First-principles data

[HSE06, on the structure from r2SCAN+rVV10, of the electrons alone, at long wavelengths] SrZrN2 in R-3m, #166: birefringence Δn calculated with HSE06 = 0.201, refractive index n (HSE06) = 2.795
[HSE06, on the structure from r2SCAN+rVV10, of the electrons alone, at long wavelengths] PdAsP in P-1, #2: birefringence Δn calculated with HSE06 = 0.656, refractive index n (HSE06) = 4.117
[HSE06, on the structure from r2SCAN, of the electrons alone, at long wavelengths] Cs2Zn(N3)4 in Pca21, #29: birefringence Δn calculated with HSE06 = 0.198, refractive index n (HSE06) = 1.612
[HSE06, on the structure from r2SCAN, of the electrons alone, at long wavelengths] RbC2O2 in C2/m, #12: birefringence Δn calculated with HSE06 = 0.302, refractive index n (HSE06) = 1.603
[HSE06, on the structure from r2SCAN+rVV10, of the electrons alone, at long wavelengths] ordered LiBr0.75Cl0.25 in R-3m, #166: birefringence Δn calculated with HSE06 = 0.006, refractive index n (HSE06) = 1.782
[HSE06, on the structure from r2SCAN, of the electrons alone, at long wavelengths] ZrO(ClO2)2 in C2, #5: birefringence Δn calculated with HSE06 = 0.361, refractive index n (HSE06) = 1.728
[HSE06, on the structure from r2SCAN, of the electrons alone, at long wavelengths] Cd2Ta2O6Se in Fd-3m: birefringence Δn calculated with HSE06 = 0.000, refractive index n (HSE06) = 2.263
[HSE06, on the structure from r2SCAN, of the electrons alone, at long wavelengths] Ag2Mo3O9(SeO3) in P21/c, #14: birefringence Δn calculated with HSE06 = 0.205, refractive index n (HSE06) = 2.089